PBE+D3(BJ) gives the tin hafnium sulfide SnHfS$_4$ (P$\bar{3}$m1, no. 164) a hole mass (harmonic mean over directions) of 0.741 m_e.

DFT (PBE) predicts that LiInSeTe (I2$_1$2$_1$2$_1$, no. 24) (+1.5% equibiaxial strain in (001), other strain components zero) has a hole mass (harmonic mean over directions) of 0.406 m_e, an energy relative to the unstrained cell of 2.151 meV/atom and a mean in-plane stress, positive in tension of 0.790 GPa.

WC gives the potassium sodium aluminum fluoride K$_2$NaAlF$_6$ (Fm$\bar{3}$m, no. 225) (remark: doubtful) a hole mass (harmonic mean over directions) of 3.504 m_e.

DFT (PBEsol) gives the yttrium gallium aluminum nitride YGa$_2$AlN$_4$ (Pm, no. 6) a hole mass (harmonic mean over directions) of 2.932 m_e.

DFT (PBEsol) gives the yttrium gallium nitride YGaN$_2$ (R$\bar{3}$m, no. 166) (using the ScGaN$_2$ cell parameters) a hole mass (harmonic mean over directions) of 0.694 m_e.

DFT (PBE) predicts that the lead cadmium selenide PbCdSe$_2$ (R$\bar{3}$m, no. 166) has a hole mass (harmonic mean over directions) of 0.462 m_e, a shear modulus (Hill average) of 21.33 GPa, a Young's modulus (Hill average) of 56.46 GPa, an elastic constant C11 of 80.34 GPa and an elastic constant C12 of 40.40 GPa.

r²SCAN+rVV10 gives In$_2$ClI (Amm2, no. 38) a hole mass (harmonic mean over directions) of 0.300 m_e.

optB86b-vdW gives a 2D form of tin sulfide SnS (remark: doubtful) a hole mass (harmonic mean over directions) of 0.198 m_e.

DFT-LDA gives SnSiO$_4$ (C2/m, no. 12) (ε$_{biax}$ = -1% in the (100) plane) (remark: doubtful) a hole mass (harmonic mean over directions) of 2.472 m_e.

mBJ predicts that double perovskite Ba$_2$NiWO$_6$ (remark: doubtful) has a hole mass (harmonic mean over directions) of 0.792 m_e.

GLLB-SC gives the gallium aluminum sulfide GaAlS$_3$ (Cc, no. 9) (remark: doubtful) a hole mass (harmonic mean over directions) of 1.150 m_e.

DFT (PBE) predicts that ZrGe$_3$O$_8$ (P$\bar{4}$m2, no. 115) (remark: doubtful) has a hole mass (harmonic mean over directions) of 3.034 m_e.

DFT (PBEsol) gives the yttrium gallium aluminum nitride YGaAlN$_3$ (Imm2, no. 44) (at 4 GPa) a hole mass (harmonic mean over directions) of 0.455 m_e.

DFT (PBE) gives the indium sulfide InS (Pnnm, no. 58) (+3.6% equibiaxial strain in (100), other strain components zero) a hole mass (harmonic mean over directions) of 0.796 m_e, an energy relative to the unstrained cell of 15.06 meV/atom and a mean in-plane stress, positive in tension of 2.405 GPa.

DFT-LDA gives the scandium indium nitride ScInN$_2$ (I4$_1$/amd, no. 141) a hole mass (harmonic mean over directions) of 0.532 m_e.

DFT (PBEsol) gives GaAl3N4 (P-4m2) (-3.6% biaxial strain in the (110) plane) (remark: doubtful) a hole mass (harmonic mean over directions) of 1.021 m_e.

DFT-LDA gives a 2D form of GeSnS$_2$Se$_2$ (uniaxial strain of +2.4% parallel to the shortest primitive vector) a hole mass (harmonic mean over directions) of 0.424 m_e.

LAK gives AgInClBr (Amm2) (remark: doubtful) a hole mass (harmonic mean over directions) of 0.801 m_e.

DFT (PBEsol) gives the scandium silver copper chloride Sc$_2$AgCuCl$_8$ (P$\bar{4}$, no. 81) (remark: doubtful) a hole mass (harmonic mean over directions) of 5.284 m_e.

DFT (PBEsol) predicts that aphthitalite (K$_3$NaS$_2$O$_8$) (ε$_{biax}$ = +1.2% in the (10$\bar{1}$0) plane) (remark: doubtful) has a hole mass (harmonic mean over directions) of 4.807 m_e.

DFT (r2SCAN) predicts that the barium titanium tin oxide Ba$_3$Ti$_2$SnO$_9$ (Cmmm, no. 65) (ε$_{biax}$ = -2% in the (001) plane) (remark: doubtful) has a hole mass (harmonic mean over directions) of 1.216 m_e.

DFT (PBEsol) gives the barium calcium titanium oxide Ba$_2$CaTi$_3$O$_9$ (Amm2, no. 38) (ε$_{biax}$ = +1.5% in the (001) plane) a hole mass (harmonic mean over directions) of 1.258 m_e.

PW91 gives Ag2TaNbO6 (R3) a hole mass (harmonic mean over directions) of 1.671 m_e.

DFT (PBE) gives PbGeC$_2$ (P$\bar{4}$m2, no. 115) a hole mass (harmonic mean over directions) of 0.122 m_e.